DFT results

- Rb3LiAg2BiSb (Pm): PBEsol enthalpy of mixing ΔH_mix from the Pm end members Rb3LiAg2Bi2 and Rb3LiAg2Sb2 -1.113 meV per atom
- ordered Mg0.5Cd0.5Te(0 1 0) (C2/m), 4.2 Å film: r2SCAN+D4+SOC (remark: doubtful: it includes the strain energy of another functional's geometry) surface energy σ 0.4 J m⁻²
- MnRhCoSi (F-43m), Ga substituting for Co, 1 in 8: MACE-MPA-0 (machine-learned potential) energy of substitution 1.3 eV
- Ta2MoCo9(0001) (P-3m1), 12.4 Å film: r2SCAN density of states N(E) averaged over approximately EF ± 0.2 eV 1.017 states/eV per atom
- Au7Zn2Ga2(0 1 0) (Imm2), 6.2 Å film: r2SCAN surface energy σ 0.6 J m⁻²
- Pb7S6Te (R-3m): LDA K0 62 GPa
- Zn3Ga5 (R-3m): WC (remark: doubtful) density of states N(E) averaged over approximately EF ± 0.4 eV 0.342 states/eV per atom
- Ta2Co3Sn (P63/mmc): r2SCAN heat of formation 0.0 eV per atom